Simulation summary

| Formula | Space group | Functional | Remark | Volume per atom [Å^3/atom] |
|---|---|---|---|---|
| RhZn$_8$ | I4/mmm, No. 139 | PET-MAD-S 1.6 (machine-learned potential) | doubtful: it relaxed to a cell whose proportions differ from the given one's by over 8% | 13.9 |
| Ir$_4$CuGa$_3$ | I4/mmm, No. 139 | PET-OMat-S (machine-learned potential) | - | 14.0 |